Simulation summary

ordered BaSe₀.₇₅S₀.₂₅ (Pm-3m); DFT-LDA; Poisson's ratio (Voigt–Reuss–Hill average) 0.265; longitudinal sound velocity vl (polycrystalline) 4.000 km/s; polycrystalline shear wave velocity 2.261 km/s; ΘD (elastic) 231.9 K
Hf1 O3 Sr1 (Pm-3m), on the lattice of SrTiO3; GW (G0W0@PBE); calculated VBM–CBM gap 5.90 eV [expt.: unstrained Hf1 O3 Sr1 (cubic perovskite, Pm-3m): band gap 6.1 eV]
CdHgPCl (Pmm2); MACE-MPA-0 (machine-learned potential); minimum optical phonon frequency ω_min at the Γ point (imaginary modes negative) 46.60 cm⁻¹
ordered Ga₀.₅Al₀.₅N (P4/mmm); DFT (PBEsol); cell volume per atom 8.9 Å³ per atom
Mo1 S1 Se1 (P-3m1), -1.6% biaxial strain in the (0001) plane; rev-vdW-DF2; effective mass of electrons 0.53 m₀
MoSi2-type Hf2Cu (I4/mmm), +1.6% biaxial strain in the (001) plane, other dimensions held; r2SCAN+SOC; D(E) averaged from about 0.2 eV below to about 0.2 eV above EF 0.479 states/eV per atom; Fermi-surface average of vF 3.661 10⁵ m/s
BaFe2Cr2O8 (R-3); PBE+U; largest local magnetic moment (spin contribution) 4.250 Bohr magnetons
ordered In₀.₂₅Al₀.₇₅N (Cm), +0.5% uniaxial strain along [001]; DFT (PBEsol); calculated VBM–CBM gap 2.19 eV